Simulation summary

LAK on r²SCAN geometries run on InGaZnO4 (amorphous, low density, 5.53 g/cm³), Zn atom (bonded to 4 O at 1.84 to 2.12 Å), quenched structure 3, no defects (remark: such values missed their lab check; a learned potential made the glass) finished: ⁶⁷Zn quadrupolar coupling constant C_Q = -30.7 MHz